## interstitial O at the Σ5 (310)[001] symmetric tilt grain boundary in diamond-cubic Si, charge 0, one solute atom per 0.94 nm²
DFT (PBEsol) results
remark: not checked against measurements
impurity segregation energy at the preferred site with respect to an interstitial position in bulk Si (negative = exothermic): -0.49 eV